{"compound": "Nb2B2As", "space_group": "Pmmn", "method": "r2SCAN", "density [g/cm³]": 6.97, "cohesive energy per atom [eV per atom]": 6.26, "density of states at the Fermi energy [per eV per atom]": 0.423}
{"compound": "Ni4Pt4Cu6Sb5", "space_group": "I-4, tetragonal", "method": "r2SCAN", "density [g/cm³]": 11.65, "energy above the lowest-energy combination of other phases [meV/atom]": 164, "cohesive energy per atom [eV per atom]": 4.17, "density of states at the Fermi energy [per eV per atom]": 0.32}
{"compound": "Gd6O(CO3)6(OH)4", "space_group": "P3", "method": "r2SCAN", "density [g/cm³]": 5.62, "energy above the lowest-energy combination of other phases [meV/atom]": 36, "cohesive energy per atom [eV per atom]": 6.07}
{"compound": "K2Y4C6Te5", "space_group": "P-3m1, trigonal", "method": "r²SCAN+rVV10", "density [g/cm³]": 4.87, "energy above the lowest-energy combination of other phases [meV/atom]": 110, "cohesive energy per atom [eV per atom]": 5.55, "density of states at the Fermi energy [per eV per atom]": 0.36}
{"compound": "CsLiPt8Cd2In13", "space_group": "P4/nmm, tetragonal", "method": "r2SCAN", "density [g/cm³]": 10.22, "energy above the lowest-energy combination of other phases [meV/atom]": 22, "cohesive energy per atom [eV per atom]": 3.78, "density of states at the Fermi energy [per eV per atom]": 0.33}
{"compound": "ThCo4B", "space_group": "P6/mmm", "method": "r2SCAN", "density [g/cm³]": 10.46, "energy above the lowest-energy combination of other phases [meV/atom]": 24, "cohesive energy per atom [eV per atom]": 5.39, "density of states at the Fermi energy [per eV per atom]": 0.60}
{"compound": "Ni5MnO6", "space_group": "P-3m1, trigonal", "method": "r²SCAN+U", "density [g/cm³]": 6.53, "energy above the lowest-energy combination of other phases [meV/atom]": 8}
{"compound": "VWIn", "space_group": "P4/nmm, tetragonal", "method": "r2SCAN", "density [g/cm³]": 10.90, "cohesive energy per atom [eV per atom]": 4.93, "density of states at the Fermi energy [per eV per atom]": 0.512}